{"formula": "ThPd2H2", "sg": "P6/mmm", "case": "on the lattice of ThNi2H2", "xc": "MS2", "near-Fermi-level density of states (DOS, window half-width ≈ 0.2 eV) [states/eV per atom]": 0.354}